| Crystal | Space group | Case | Theory | Remark | Result |
|---|---|---|---|---|---|
| TiZnNa2S4 | I-4 | window: 150 450 | hybrid DFT (HSE06) | with a line 74% as strong at 164 cm⁻¹ | wavenumber of the most intense Raman band in the 150–450 cm⁻¹ region at the HSE06 level 397 1/cm |
| K2ZnSnSe4 | P4/nbm | window: 150 450 | hybrid DFT (HSE06) | - | wavenumber of the most intense Raman band in the 150–450 cm⁻¹ region at the HSE06 level 198 1/cm; dS/dΩ of the strongest Raman line within 150–450 cm⁻¹ (HSE06) 2265.5 10⁻⁹ per cm and steradian; HSE06 Raman efficiency summed over all non-longitudinal modes between 150 and 450 cm⁻¹ 3422.4 10⁻⁹ per cm and steradian; integrated intensity of the strongest Raman peak between 150 and 450 cm⁻¹ relative to the whole spectrum (HSE06) 54 %; highest zone-centre vibrational wavenumber from HSE06, excluding the LO shift 259 1/cm |